Compound & Space group & Case & Theory & Remark & Conduction-band effective mass [m_e] \\
\hline
TaNb2BiO10 & Amm2 & on the lattice of TaNb2VO10 & optB88-vdW & - & 0.99 \\
ordered Ba$_{0.5}$Sr$_{0.5}$TiO$_{3}$ & I4mm & biaxially strained by -2.4% in the (001) plane & DFT-r2SCAN & doubtful & 0.64 \\
PbSeO$_{3}$ & - & nanosheet & DFT-PBEsol & - & 1.05 \\
Hf$_{2}$SnTiO$_{8}$ & I$\bar{4}$2m & - & DFT-r2SCAN & doubtful & 1.62 \\
GeS$_{2}$ & Ibam & biaxially strained by -1.2% in the (001) plane & r2SCAN+D3(BJ) & - & 0.61 \\
AgCuBr$_{2}$ & P3m1 & - & GFN1-xTB (tight binding) & - & 0.51 \\
GeZrO$_{4}$ & Pc & - & PBE+U & - & 0.94 \\
La2ScAlO6 & Fm-3m & - & DFT-PBE & - & 0.60 \\
Li$_{4}$TiCO$_{6}$ & C2 & biaxially strained by -2% in the (001) plane & DFT-PBEsol & doubtful & 4.60 \\
ZnPtO3 & Cmcm & at 6 GPa & DFT-r2SCAN & - & 0.94 \\
TiSiC$_{2}$ & P6$_{3}$mc & (0001) biaxial strain, ε$_{∥}$ = -3%, ε$_{⊥}$ = 0 & DFT-PBEsol & - & 0.30 \\
monoclinic Li$_{2}$CO$_{3}$ & - & (100) biaxial strain, ε$_{∥}$ = -2.25%, ε$_{⊥}$ = 0 & DFT-PBEsol & - & 1.78 \\
ordered Ge$_{0.5}$Si$_{0.5}$S$_{2}$ & I$\bar{4}$ & - & DFT-PBE & - & 1.11 \\
Rb2Cr2O7 & C2/c & -1.5% uniaxial strain along [010] & DFT (LDA) & doubtful & 5.74 \\
Al6InN7 & R-3m & at 6 GPa & DFT-PBEsol & - & 0.69 \\
ScCuS$_{2}$ & P3m1 & - & PBE+U & - & 0.87 \\
Lu$_{2}$Si$_{2}$O$_{7}$ & Fd$\bar{3}$m & - & DFT-PBEsol & - & 1.12 \\
AlBN$_{2}$ & R3 & - & PBE+D3(BJ) & - & 0.50 \\
RbVCrO6 & Imma & at 2 GPa & DFT (LDA) & - & 0.50 \\
ordered Ga$_{0.5}$Al$_{0.5}$P & Pmn2$_{1}$ & - & DFT-PBE & doubtful & 0.36 \\
AlIn3O6 & R3 & - & DFT-PBE & - & 0.19 \\
PbAl$_{2}$TiO$_{6}$ & P4/mmm & - & DFT-r2SCAN & doubtful & 1.23 \\
PbMgS$_{2}$ & R$\bar{3}$m & - & DFT (LDA) & - & 0.30 \\
ordered Al$_{0.75}$In$_{0.25}$N & Pm$\bar{3}$m & at a pressure of 3 GPa & PBEsol+D3(BJ) & - & 0.36 \\